{"formula": "Ni at the Σ17 (410) symmetric tilt grain boundary about [001] in fcc Cu", "case": "substitutional at Cu site, 1.26 solute atoms/nm²", "xc": "r2SCAN meta-GGA", "remark": "the solute's site lies off the boundary plane", "d_min(Ni-Cu) [Å]": 2.46, "Q_Bader of solute Ni [e]": -0.07, "normal expansion relative to the clean grain boundary [Å]": -0.02}